Simulation summary

According to MACE-MPA-0 (machine-learned potential), neutral P_{In} (site 2 of 3) in InAlPSb (Pmm2) (24-atom cell, from the pure elements) has a formation energy of 1.4 eV.

At the AM05 level, the (1 0 0) surface plane of MoNi₈ (I4/mmm) (11.2 Å film) (remark: doubtful: the cells may be in different spin or electronic states, so their differences needn't come from the stated change) shows a density of states within about 0.2 eV of the Fermi level of 1.680 states/eV per atom.

According to MACE-MPA-0 (machine-learned potential), Mn2Fe2Co (R-3m) has a volume of 11 Å³ per atom.

According to HSE06, ScBiSe₃ (P2₁/m) has a calculated band gap of 1.6 eV.

According to r²SCAN, V₃Pd₆CuAg₂ (Cmmm) has a volume of 15 Å³ per atom.

At the r2SCAN+D3(BJ)-ATM level, the (1 0 0) surface plane of KAgSe (P4/nmm) (4.4 Å film) shows an electron affinity of 1.8 eV.

According to LDA, an ultrathin sheet of ZrSnS₄ (C2/m) (2 layers) has an electron affinity of 5.7 eV.

According to HSE06, the (1 1 0) surface plane of La₂CrGa₆ (Fm3̄m) (6.3 Å film) (remark: not the ground state) has a calculated band gap of 0.0 eV.

According to r2SCAN+rVV10, Fe₂Ge (I4/mmm) (remark: doubtful: it includes the strain energy of another functional's geometry) has a formation energy of 0.0 eV per atom.

According to LDA, K₂LiAgTiS₄ (P1) has a volume of 22 Å³ per atom.

According to r²SCAN, In_{Ca} (11-fold site) in Ca₃SiO (Imma) (1 in 18) has a lattice constant a of 6.607 Å, a lattice constant b of 9.448 Å, a lattice constant c of 6.665 Å, a mean distance from the doped site to its 2 nearest neighbours of 2.544 Å and a change in volume per atom of 0.285 %.

According to optB88-vdW, W_{Ti} in TiNb₂Ga₄ (I4/mmm) (1 in 4) has a density of states within about 0.4 eV of the Fermi level of 0.484 states/eV per atom.

At the HISS+SOC level, the (1 0 0) surface plane of LuBiO₃ (Pnma) (9.1 Å film) (remark: doubtful: it includes the strain energy of another functional's geometry) shows a surface energy of 0.9 J/m².

According to rev-vdW-DF2, MgRuIn₂ (Cmcm) has a density of states within about 0.2 eV of the Fermi level of 0.312 states/eV per atom.

According to SevenNet-l3i5 (machine-learned potential), Co₄W₂Si₃Ge (Amm2) has a formation energy of -0.1 eV per atom.

According to LDA, neutral Ga_{Se} (site 6 of 7) in Ga₇AlSe₇S (P3m1) (48-atom cell) (remark: doubtful) has a calculated widest gap near the Fermi level of 0.399 eV.